First-principles data

GGA-PBEsol predicts that Mg2YSnN (P4/mmm) has a second-order elastic constant C<sub>33</sub> of 209.4 GPa, a second-order elastic constant C<sub>44</sub> of 70.78 GPa, an isotropically averaged Drude plasma energy of 1.645 eV, a bare in-plane plasma frequency ω<sub>p</sub>,ab of 1.878 eV, an intraband plasma energy for polarisation parallel to the c axis of 1.032 eV and a direction-averaged resistivity scaling figure of merit (ρ<sub>0λ</sub>) of 105.6 10⁻¹⁶ Ω m².
r²SCAN predicts that Ga<sub>4</sub>Al<sub>4</sub>P<sub>3</sub>As<sub>5</sub> (#8) has a volume of 21.9 Å³/atom.
TASK gives MgAu<sub>2</sub>GeO<sub>4</sub> (#82) (keeping the MgAg<sub>2</sub>GeO<sub>4</sub> lattice) a D(E) averaged from about 0.2 eV below to about 0.2 eV above E<sub>F</sub> of 0.318 states/eV per atom.
r²SCAN gives dicalcium stannate (#55) a total (electronic + ionic) dielectric constant of 11.7.
r²SCAN predicts that Ba2CaWO6 (C2/m) (-1% uniaxial strain along [001]) has a longest Ba bond length in the first coordination shell of 3.155 Å and an average transverse strain of 0.296 %.
LDA gives Hf<sub>4</sub>PtAg (#123) a volume of 18.9 Å³/atom.
PET-OMat-S (machine-learned potential) gives RhAl<sub>3</sub> (#63) a ΔH<sub>f</sub> of -0.64 eV/atom.
r²SCAN gives InSnSb (#156) a ΔH<sub>f</sub> of -0.01 eV/atom.
PET-OMat-S (machine-learned potential) predicts that In<sub>3</sub>GaSeS<sub>3</sub> (#6) (-2% equibiaxial strain in (001)) has an energy relative to the unstrained structure of 2.382 meV atom⁻¹ and an average in-plane stress (tensile positive) of -0.720 GPa.
r²SCAN predicts that HgZn<sub>4</sub>SSe<sub>4</sub> (#160) has a volume of 23.3 Å³/atom.
GGA-PBEsol predicts that AlBAsSb (#25) has a computed E<sub>g</sub> of 0.00 eV.
Experiment gives Ga0.5In0.5P (alloy, F-43m) a band gap of 1.9 eV (298 K, direct, random alloy (disordered Ga/In)). HSE predicts that InGaP<sub>2</sub> (#160) has a computed lowest direct bandgap of 1.588 eV.